Simulation summary

Task: estimate the HISS result for an O vacancy whose neighbors include 2 N in place of 2 O, near the interface of a-Al2O3 on a-InGa3Zn2O8 (0.7 Å into the amorphous Al2O3 from interface 1) (remark: one site in one model; includes a wider rearrangement of the stack; the same calculation in HSE06 missed its lab check).
Answer: transition level above valence band of amorphous InGa3Zn2O8 (+4/+3) 1.52 eV

Task: estimate the DFT (r2SCAN) result for a Ga vacancy containing extra H near the interface of amorphous HfO2 on amorphous InGa3Zn2O8 (3.0 Å into the amorphous InGa3Zn2O8 from interface 1) (remark: one site in one model; the glass itself may hold the carrier; the passivant doesn't stay bonded at the defect; includes a wider rearrangement of the stack; its depth differs with its charge; the same calculation in HSE06 missed its lab check).
Answer: transition level above valence band of amorphous InGa3Zn2O8 (+1/-2) 1.10 eV